Compound  System  Theory  Remark  Assigned motion's contribution to the vibrational band [%]
(101)-oriented alpha-cristobalite SiO₂ with 4.9 Q3 Si-OH surface sites per nm²  band of the torsion of OH bonded to Hf (one mode per cell) at the reacting site before the step Hf-O-H* + Zr(NMe2)4 → Hf-O-Zr(NMe2)3* + HNMe2 (earlier: HfCl4 binds at O-H and loses Cl as HCl, then H2O replaces the grafted group's Cl with OH, releasing HCl (three times)), 1.6 nm² supercell  r2SCAN+rVV10  less sure, as it couples to atoms that were held  76